Simulation summary

crystal & symmetry & system & method & result & experimental value \\
\hline
stishovite (silica) & P4_2/mnm, No. 136 & (1 0 1) facet, 11.3 Å thick & PBEsol & IP 7.01 eV & SiO2 (amorphous): ionisation energy = 9.4 eV \\
Zr3Al & P63/mmc & (0001) surface, 7.5 Å film & r2SCAN & work function Φ 3.92 eV & - \\